First-principles data

Al1 Bi2 Ga2 N1 (I-4m2) by r2SCAN → density of states within about 0.2 eV of the Fermi level 0.374 states/eV per atom
Al1 Ga1 N1 Sb1 (R3m) by LDA (remark: doubtful) → density of states within about 0.2 eV of the Fermi level 0.248 states/eV per atom, mean Fermi velocity 9.113 10⁵ m/s
CaF2-type nickel disilicide by LDA → density of states within about 0.2 eV of the Fermi level 0.290 states/eV per atom, mean Fermi velocity 6.609 10⁵ m/s
Pb4GeSn3 (P2) by PBEsol → density of states within about 0.2 eV of the Fermi level 0.185 states/eV per atom
Ge2 In1 Sc1 Te5 (P3m1), at 1 GPa by rev-vdW-DF2 → density of states within about 0.2 eV of the Fermi level 0.428 states/eV per atom
Ru1 Ta1 (R-3m) by r2SCAN → density of states within about 0.2 eV of the Fermi level 0.980 states/eV per atom, mean Fermi velocity 5.008 10⁵ m/s, energy relative to the P4/mmm structure 313.9 meV/atom
As1 Os1 P1 Pb1 (P3m1) by PBE → density of states within about 0.2 eV of the Fermi level 0.665 states/eV per atom, mean Fermi velocity 4.365 10⁵ m/s, elastic constant C11 70.94 GPa, elastic constant C12 68.11 GPa, elastic constant C13 16.97 GPa, elastic constant C33 35.02 GPa
SnGeSe4 (Cmmm) by PBEsol → density of states within about 0.2 eV of the Fermi level 0.458 states/eV per atom
C1 Ge2 Si1 (P3m1), at 16 GPa by r2SCAN (remark: doubtful) → density of states within about 0.2 eV of the Fermi level 0.244 states/eV per atom
Co1 Mo4 Ni1 (R-3m), at 3 GPa by PBE → density of states within about 0.2 eV of the Fermi level 1.267 states/eV per atom
As1 Br1 Hg2 (P3m1) by PBE → density of states within about 0.2 eV of the Fermi level 0.148 states/eV per atom
Si5 Ta3 (Pmmm) by PBE → density of states within about 0.2 eV of the Fermi level 0.379 states/eV per atom
epsilon-Ag3Sn (Pmmn), +0.75% biaxial strain in the (001) plane by PBE+D3 → density of states within about 0.2 eV of the Fermi level 0.280 states/eV per atom
WP2 (C2/m), at 1.5 GPa by PBE → density of states within about 0.2 eV of the Fermi level 0.289 states/eV per atom
Ge1 Mo1 Si3 W1 (P4mm), -2% biaxial strain in the (001) plane by revTPSS → density of states within about 0.2 eV of the Fermi level 0.127 states/eV per atom
Al2 Ga2 N3 P1 (Pmm2) by MS2 → density of states within about 0.2 eV of the Fermi level 0.029 states/eV per atom